Calculated properties

crystal & functional & DMC cohesive energy [eV per atom] \\
\hline
matlockite-type SrClF & diffusion Monte Carlo on cohesion (with LDA's fixed nodes) & 4.95 \\